Computed values

(11-20)-oriented hexagonal BaNi3Si2 surface (#194); learned potential, on a structure that it relaxed and DFT didn't; MLIP adsorption energy of CO at the MLIP-relaxed geometry, without DFT relaxation -1.64 eV